r²SCAN predicts that the (110) facet of alpha-Gd<sub>2</sub>NCl<sub>3</sub> (top layer a half layer of Cl, then Cl, pattern: 1 of 2 that end so) has a directionally averaged tensile surface stress of 0.3 N/m.
r²SCAN with HSE06 band edges gives Cl on O's site in Y3O4Br (space group Cmcm) (site 4c at 0 0.57 0.25, in the growth that favours it most) (remark: further charges may be stable) a formation energy with the Fermi level at midgap of -0.58 eV.
r²SCAN predicts that the (0001) facet of trigonal Sn<sub>2</sub>Ba (space group P-3m1) (top layer a half layer of Ba, then Sn) has a directionally averaged tensile surface stress of 0.2 N/m.
HSE06 predicts that a complex of a F-for-O substitution and a La-for-Hf substitution in baddeleyite-type hafnium oxide has an E<sub>bind</sub> (> 0 is attractive) for E<sub>F</sub> = E<sub>v</sub> + E<sub>g</sub>/2 of 0.54 eV, an E<sub>bind</sub> (> 0 is attractive) for n-type limit, E<sub>F</sub> = E<sub>c</sub> of 0.58 eV and an E<sub>bind</sub> (> 0 is attractive) for neutral defects of 5.32 eV.
r²SCAN predicts that the (100) facet of cubic Al<sub>3</sub>InP<sub>4</sub> (space group P-43m) (top layer a half layer of InAl, then 2 P, from the bulk band edges) has an ionization potential (IP) of 5.76 eV.
r²SCAN gives a hole trapped by its own lattice distortion in alpha-boron suboxide (remark: no self-trapped carrier was found) a polaron binding energy of 0.00 eV.
r²SCAN with HSE06 band edges gives the La self-interstitial in monoclinic lanthanum oxyorthosilicate (in the growth that favours it most) a formation energy at the VBM for charge state +3 of -7.75 eV, a formation energy at the VBM for charge state +2 of -3.38 eV, a formation energy at the VBM for charge state +1 of 1.23 eV, a formation energy at the VBM for charge state 0 of 6.37 eV, a formation energy at the VBM for charge state -1 of 11.93 eV and a formation energy at the VBM for charge state -2 of 17.18 eV.
r²SCAN+rVV10 predicts that a randomly mixed alloy of CdTe<sub>0.75</sub>Se<sub>0.25</sub> (space group P6<sub>3</sub>mc) has a V/N of 33.0 Å3/atom.
r²SCAN with HSE06 band edges gives a Si-for-vanadium substitution in columbite-type magnesium metavanadate (remark: further charges may be stable) a number of unpaired electrons (q = +2) of 1, a number of unpaired electrons (q = 0) of 1 and a number of unpaired electrons (q = -1) of 0.00.
HSE06 predicts that the (010) facet of orthorhombic Ga<sub>2</sub>BaSe<sub>4</sub> (space group Cccm) (top layer a half layer of Ba, then Se, from the bulk band edges) has an ionization potential (IP) of 4.49 eV.
r²SCAN+rVV10 with HSE06 band edges gives a Cd monovacancy in trigonal Cd<sub>2</sub>SeS (space group P3m1) (site 1b at 1/3 2/3 0.48) (remark: further charges may be stable) a number of unpaired electrons (q = +2) of 0.00, a number of unpaired electrons (q = -1) of 1 and a number of unpaired electrons (q = -2) of 0.00.
HSE06 predicts that the (100) facet of orthorhombic calcium oxalate (CaC<sub>2</sub>O<sub>4</sub>) (space group Pmna) (top layer 2 O, then C, from the bulk band edges) has an electron affinity of 3.37 eV.
r²SCAN with HSE06 band edges predicts that the Cd self-interstitial in rhombohedral Cd<sub>2</sub>HgO<sub>3</sub> (space group R-3m) (remark: further charges may be stable) has a double donor level (2+/1+) above E<sub>v</sub> of 1.24 eV, a double donor level (2+/1+) below E<sub>c</sub> of 0.07 eV, a donor level (1+/0) above E<sub>v</sub> of 1.30 eV and a donor ionization energy (1+/0) of 0.02 eV.
HSE06 gives a complex of a substitutional Pt atom and the Si self-interstitial in silicon (Si) (remark: Pt_Si–Si_i(0) has rearranged away from the named sites) an E<sub>bind</sub> (> 0 is attractive) for (Pt<sub>Si</sub>-Si<sub>i</sub>)<sup>0</sup> from Pt<sub>Si</sub><sup>0</sup> + Si<sub>i</sub><sup>0</sup> of 3.81 eV.
r²SCAN predicts that a neutral Co monovacancy in tetragonal Ga<sub>3</sub>RuCo<sub>2</sub> (space group P4/mmm) (Co-rich) has a formation energy E<sub>f</sub> of 0.41 eV.
r²SCAN predicts that the (103) surface of T′-La2PdO4 (space group I4/mmm) (ending in O over O and La and, on the other side, ending in O over La) has a mean specific surface energy of 1.10 J m⁻² and a mean surface stress (f<sub>xx</sub> + f<sub>yy</sub>)/2 (tension positive) of 1.3 N/m.
r²SCAN gives Al/C site exchange in rhombohedral aluminum carbide (charge: 0) (remark: ends as another defect, in which an exchanged atom lies far from the site that it was given) an energy cost of swapping two nearby atoms of 6.35 eV.
HSE06 predicts that the (210) facet of cubic Al<sub>3</sub>GaAs<sub>4</sub> (space group P-43m) (top layer Ga (out of GaAl), then a half layer of As, a half layer of Al and 2 As, from the bulk band edges) has an ionization potential (IP) of 5.33 eV.
r²SCAN predicts that the (101) facet of tetragonal sodium thiophosphate (top layer a half layer of Na, then Na) has a displacement of surface sodium atoms away from the middle of the slab of -0.53 Å.
r²SCAN gives a neutral Zr monovacancy in hexagonal Al<sub>3</sub>Zr<sub>4</sub> (space group P6/mmm) (site 2e at 0 0 0.24, Zr-rich) a formation energy E<sub>f</sub> of 2.61 eV.
r²SCAN with HSE06 band edges predicts that a Se-on-S antisite defect in monoclinic Ag<sub>2</sub>B<sub>2</sub>SeS<sub>3</sub> (space group C2) (site 2b at 0 0.3 0.5, in the growth that favours it most) has a formation energy with the Fermi level at midgap of -0.05 eV.
r²SCAN predicts that a neutral La monovacancy in double perovskite RhZnLa<sub>2</sub>O<sub>6</sub> (La-rich) has a formation energy E<sub>f</sub> of 10.67 eV.
r²SCAN with HSE06 band edges predicts that interstitial H in Ti(SeO3)2 (space group P21/c) has a number of unpaired electrons (q = +1) of 0.00, a number of unpaired electrons (q = 0) of 1 and a number of unpaired electrons (q = -1) of 0.00.
r²SCAN on a learned potential's paths predicts that O vacancy migration in rhombohedral AlGa<sub>3</sub>O<sub>6</sub> (space group R-3) (ion charge: -2, path: the easiest that leads in all three directions) has a migration energy for three-dimensional diffusion of 1.68 eV.